According to transition-state theory on rev-vdW-DF2//r²SCAN+rVV10, MoCl5 adsorbed on a full inhibitor layer of aniline (bound by aniline + OH* → C6H6N* + H2O; 2.7 per nm²) on amorphous MoO3 with 4.1 × 10¹⁴ OH/cm² (model of Mo native oxide) (lateral cell area 1.46 nm², under 10 Pa of gas) (remark: not checked against measurements; one patch of a glass that a learned potential made; with estimated vibrations) has a log10 of the equilibrium fractional coverage by the intact molecule, ignoring reactions (400 °C) of -6.6.
According to transition-state theory on ωB97M-V//r²SCAN+rVV10, the reaction C4H12NOSi* + H2 → C4H13NOSi + H* at a full inhibitor layer of bis(dimethylamino)dimethylsilane (bound by SiMe2(NMe2)2 + H* → SiC4H12N* + C2H7N; 1.7 per nm²) on amorphous HfO2 with 6.7 OH per nm² (1.19 nm² cell, gas at 10 Pa) (remark: r2SCAN+rVV10 missed its lab check on layers' densities and losses; one patch of a glass that a learned potential made) has a log10 of the net rate per site in s⁻¹, ignoring competing reactions (150 °C) of -20.3, a log10 of the net rate per site in s⁻¹, ignoring competing reactions (250 °C) of -14.8, a log10 of the net rate per site in s⁻¹, ignoring competing reactions (350 °C) of -11.2 and a log10 of the net rate per site in s⁻¹, ignoring competing reactions (450 °C) of -8.8.